{"compound": "ordered In0.5Ga0.5P", "space_group": "Cm", "system": "at 1 GPa", "method": "PET-OMAD-S (machine-learned potential)", "volume [Å³/atom]": 22.3}